Relaxed structures from a DFT study of the reaction O-H* + TiCl4 → O-TiCl3* + HCl (first ligand exchange) on chlorinated α-Al2O3(0001), with 5.1 terminal Cl and 5.1 bridging OH per nm²

They can include metastable forms, forms that only their symmetry keeps from distorting, and reference structures, such as a clean host or a free molecule. Many lattices were held, and may come from another functional. Learned potentials proposed many of the starting structures, and made any amorphous part.

A slab (56 Al, 17 Cl, 13 H, 84 O and 1 Ti atoms), relaxed in r2SCAN+rVV10 with the first 49 atoms held:
171
Lattice="12.5758 0 0 -6.2879 10.891 0 0 0 30" pbc="T T F"
Cl 7.958 1.451 6
Cl 3.473 2.996 6
Cl -1.035 4.543 6
Cl 7.07 6.114 6
Cl 2.557 7.667 6
Cl -1.926 9.218 6
Cl 6.163 10.778 6
H 1.761 1.189 7.833
H 9.84 2.75 7.829
H 5.354 4.301 7.833
H 0.86 5.86 7.831
H -3.632 7.416 7.831
H 4.453 8.972 7.831
H -0.038 10.528 7.832
Al 7.937 1.525 8.087
Al 3.446 3.079 8.087
Al -1.046 4.635 8.087
Al 7.04 6.192 8.087
Al 2.547 7.748 8.087
Al -1.944 9.303 8.087
Al 6.141 10.86 8.087
O 1.212 1.088 8.631
O 9.296 2.645 8.631
O 4.805 4.2 8.631
O 0.312 5.756 8.629
O -4.177 7.312 8.631
O 3.905 8.868 8.629
O -0.585 10.424 8.63
O 10.987 0.624 8.8
O 3.785 1.535 8.829
O 6.496 2.179 8.801
O -0.706 3.09 8.828
O 2.005 3.735 8.8
O 7.377 4.646 8.828
O -2.487 5.291 8.801
O 2.886 6.202 8.827
O 5.598 6.847 8.8
O -1.605 7.758 8.828
O 1.106 8.403 8.801
O 6.479 9.314 8.828
O -3.385 9.959 8.801
O 1.988 10.87 8.827
Al 5.338 1.126 9.641
Al 0.847 2.682 9.64
Al 8.931 4.238 9.641
Al 4.44 5.794 9.639
Al -0.051 7.349 9.64
Al -4.543 8.906 9.64
Al 3.542 10.462 9.64
Al 2.733 0.522 9.982
Al 10.816 2.079 9.98
Al 6.325 3.631 9.982
Al 1.836 5.188 9.982
Al -2.654 6.744 9.989
Al 5.432 8.297 9.986
Al 0.936 9.854 9.983
O 4.302 0.078 10.884
O 6.74 0.541 10.902
O 9.604 0.963 10.914
O -0.189 1.64 10.866
O 2.251 2.106 10.9
O 5.116 2.521 10.914
O 7.899 3.199 10.879
O 10.339 3.666 10.913
O 0.626 4.077 10.918
O 3.416 4.746 10.869
O 5.856 5.211 10.918
O 8.713 5.635 10.935
O -1.091 6.307 10.891
O 1.35 6.771 10.902
O 4.228 7.188 10.915
O 7.013 7.85 10.892
O -3.137 8.323 10.926
O -0.279 8.741 10.929
O 2.51 9.413 10.871
O 4.947 9.883 10.9
O -4.757 10.297 10.918
Al 12.563 0.008 11.711
Al 8.064 1.558 11.723
Al 3.578 3.115 11.726
Al 2.68 7.779 11.724
Al -0.905 4.669 11.757
Al 7.175 6.216 11.754
Al -1.812 9.345 11.75
Al 5.406 1.027 12.239
Al 0.903 2.602 12.23
Al 9.003 4.133 12.239
Al 4.519 5.7 12.236
Al 0.011 7.264 12.245
Al 3.601 10.366 12.234
Al -4.475 8.798 12.253
O 11.217 0.498 13.047
O 3.863 1.634 13.038
O 6.726 2.042 13.038
O 2.242 3.607 13.047
O 2.979 6.297 13.018
O 6.553 9.404 13.03
O 8.346 0.058 13.05
O 1.074 0.97 13.057
O 9.175 2.502 13.074
O -0.627 3.202 13.062
O 4.69 4.072 13.098
O 7.496 4.761 13.096
O -2.269 5.148 13.094
O 0.173 5.621 13.073
O 5.856 6.713 13.07
O -1.55 7.868 13.083
O 1.334 8.276 13.059
O 3.782 8.731 13.077
O -3.155 9.803 13.097
O -0.726 10.292 13.109
O 8.309 7.174 13.185
Al 2.644 0.545 13.96
Al 10.744 2.087 13.989
Al 6.262 3.624 14.002
Al 1.755 5.177 13.952
Al -2.661 6.701 13.994
Al 5.348 8.299 13.976
Al 0.848 9.841 14.032
Al 8.129 1.452 14.298
Al 3.65 3.032 14.326
Al 2.758 7.69 14.307
Al 6.307 10.829 14.282
Al -0.857 4.649 14.398
Al 7.261 6.141 14.381
Al -1.78 9.258 14.367
O -4.705 10.435 15.049
O 9.679 1.056 15.128
O 2.476 1.984 15.148
O 5.194 2.608 15.143
O 1.591 6.609 15.078
O 4.307 7.271 15.135
O 5.177 9.756 15.144
O 6.97 0.427 15.183
O 7.737 3.07 15.208
O -1.992 3.519 15.188
O 0.705 4.182 15.151
O 6.092 5.092 15.196
O -0.233 8.838 15.159
O -0.318 1.505 15.34
O 3.28 4.614 15.329
O 8.855 5.701 15.349
O -1.252 6.302 15.325
O 2.383 9.256 15.35
O -2.14 10.846 15.34
O 6.856 7.742 15.376
O -3.006 8.194 15.366
Al 5.522 1.067 15.9
Al 1.039 2.629 15.883
Al 4.627 5.727 15.892
Al 0.202 7.286 15.859
Al 3.727 10.399 15.877
Al 9.136 4.003 15.983
Al -4.527 9.005 15.966
H 11.733 1.351 16.149
H 7.269 2.926 16.06
H 2.718 4.516 16.12
H 6.252 7.622 16.133
H 1.952 8.977 16.208
H -2.673 10.781 16.155
Ti -2.63 6.769 16.914
Cl 1.176 7.705 17.737
Cl 8.572 3.22 17.881
Cl -1.474 5.193 17.95
Cl -4.964 9.714 17.896
Cl 5.316 1.101 17.977
Cl 1.098 2.711 17.968
Cl 4.552 5.772 17.977
Cl 8.056 6.539 18.023
Cl -1.848 8.493 18.016
Cl 3.852 10.534 17.953

A slab (56 Al, 17 Cl, 13 H, 84 O and 1 Ti atoms), relaxed in r2SCAN+rVV10 with the first 49 atoms held:
171
Lattice="12.5758 0 0 -6.2879 10.891 0 0 0 30" pbc="T T F"
Cl 7.958 1.451 6
Cl 3.473 2.996 6
Cl -1.035 4.543 6
Cl 7.07 6.114 6
Cl 2.557 7.667 6
Cl -1.926 9.218 6
Cl 6.163 10.778 6.001
H 1.761 1.189 7.833
H 9.84 2.75 7.829
H 5.354 4.301 7.833
H 0.86 5.86 7.831
H -3.632 7.416 7.831
H 4.453 8.972 7.831
H -0.038 10.528 7.832
Al 7.937 1.525 8.087
Al 3.446 3.079 8.087
Al -1.046 4.635 8.087
Al 7.04 6.192 8.087
Al 2.547 7.748 8.087
Al -1.944 9.303 8.087
Al 6.141 10.86 8.087
O 1.212 1.088 8.631
O 9.296 2.645 8.631
O 4.805 4.2 8.631
O 0.312 5.756 8.629
O -4.177 7.312 8.631
O 3.905 8.868 8.629
O -0.585 10.424 8.63
O 10.987 0.624 8.8
O 3.785 1.535 8.829
O 6.496 2.179 8.801
O -0.706 3.09 8.828
O 2.005 3.735 8.8
O 7.378 4.646 8.828
O -2.487 5.291 8.801
O 2.886 6.202 8.827
O 5.598 6.847 8.8
O -1.605 7.758 8.828
O 1.106 8.403 8.801
O 6.479 9.314 8.828
O -3.385 9.958 8.801
O 1.988 10.87 8.827
Al 5.338 1.126 9.641
Al 0.847 2.682 9.64
Al 8.931 4.238 9.641
Al 4.44 5.794 9.639
Al -0.051 7.35 9.64
Al -4.543 8.906 9.64
Al 3.542 10.462 9.64
Al 2.735 0.521 9.987
Al 10.816 2.075 9.988
Al 6.33 3.631 9.992
Al 1.834 5.183 9.976
Al -2.66 6.745 9.978
Al 5.427 8.303 9.978
Al 0.935 9.862 9.984
O 4.317 0.085 10.882
O 6.755 0.564 10.937
O 9.6 0.961 10.945
O -0.189 1.636 10.882
O 2.254 2.102 10.91
O 5.132 2.519 10.942
O 7.891 3.186 10.909
O 10.328 3.652 10.916
O 0.622 4.069 10.92
O 3.412 4.741 10.873
O 5.847 5.215 10.904
O 8.71 5.632 10.916
O -1.089 6.297 10.874
O 1.349 6.752 10.876
O 4.22 7.181 10.899
O 7.001 7.867 10.868
O -3.136 8.332 10.898
O -0.279 8.75 10.904
O 2.501 9.426 10.884
O 4.946 9.893 10.899
O -4.763 10.305 10.919
Al 12.556 0.006 11.736
Al 3.579 3.115 11.736
Al -0.919 4.657 11.742
Al 7.174 6.238 11.72
Al 2.684 7.762 11.707
Al -1.81 9.337 11.721
Al 8.078 1.564 11.792
Al 0.908 2.594 12.243
Al 4.511 5.698 12.233
Al -0.007 7.217 12.202
Al -4.469 8.83 12.23
Al 3.596 10.368 12.242
Al 5.414 1.037 12.263
Al 8.994 4.153 12.258
O 7.444 4.752 13.045
O 2.979 6.291 13.04
O 5.835 6.723 13.043
O -1.513 7.876 13.038
O 1.329 8.193 12.959
O 3.808 8.714 13.019
O 6.564 9.429 13.041
O -3.131 9.849 13.043
O 8.308 0.112 13.128
O 11.195 0.494 13.087
O 1.078 0.965 13.1
O 3.872 1.649 13.058
O 9.155 2.514 13.139
O -0.634 3.186 13.062
O 2.24 3.61 13.058
O 4.684 4.077 13.107
O -2.25 5.171 13.066
O 0.185 5.611 13.077
O 8.277 7.207 13.069
O -0.645 10.316 13.121
O 6.711 2.02 13.218
Al 0.939 9.67 13.896
Al 2.665 0.533 13.997
Al 10.735 2.083 14.024
Al 6.245 3.676 14.037
Al 1.757 5.202 13.985
Al -2.718 6.784 13.997
Al 5.356 8.302 13.96
Al 3.626 3.054 14.326
Al -0.839 4.613 14.342
Al 7.233 6.172 14.298
Al 2.75 7.71 14.318
Al -1.727 9.297 14.314
Al -6.235 10.812 14.334
Al 8.106 1.532 14.459
O 2.301 9.291 15.046
O 0.712 4.174 15.145
O 8.78 5.791 15.085
O 1.585 6.648 15.145
O 4.303 7.31 15.138
O -0.193 8.912 15.132
O 9.656 1.035 15.237
O 2.476 1.995 15.174
O 5.166 2.685 15.212
O -1.997 3.546 15.192
O 6.078 5.137 15.185
O -2.89 8.253 15.169
O 5.183 9.751 15.169
O -4.677 10.409 15.152
O 4.206 0.009 15.255
O -0.34 1.508 15.34
O 3.266 4.649 15.335
O -1.177 6.228 15.337
O 6.866 7.763 15.288
O 7.835 3.206 15.366
Al 3.599 10.227 15.676
Al 1.024 2.629 15.89
Al 9.202 4.329 15.909
Al 4.62 5.769 15.888
Al 0.206 7.39 15.9
Al -4.348 8.857 15.886
O 7.087 0.79 16.014
Al 5.331 1.231 16.129
H 11.681 1.378 16.132
H 2.696 4.56 16.12
H 6.328 7.661 16.094
H -2.607 10.751 16.074
H 7.257 3.141 16.172
H -1.668 6.084 16.184
Ti 7.961 0.972 17.81
Cl -2.938 5.118 17.829
Cl 3.21 9.839 17.773
Cl 4.274 0.877 17.941
Cl 0.936 2.696 17.977
Cl 4.541 5.834 17.977
Cl 0.11 7.397 17.988
Cl -4.577 8.806 17.964
Cl 6.801 2.936 18.106
Cl 9.855 1.988 18.289
Cl 7.123 0.026 19.559
